Calculated properties

At the rev-vdW-DF2 level, flake-C13 adsorbed on Ru(0001) (flake-C13: three fused rings of six bare carbon atoms, around one that they share) shows a smallest bond length between C of the adsorbate and Ru of the surface of 1.98 Å and a length of the longest C-C bond within the adsorbed species of 1.49 Å.